Simulation summary

r2SCAN predicts that Ta$_2$MoN$_3$ in P-62c, no. 190 has a formation energy of -0.97 eV per atom. r2SCAN predicts that Hf$_2$GeN$_4$ in I-42d, no. 122 has a formation energy of -1.20 eV per atom.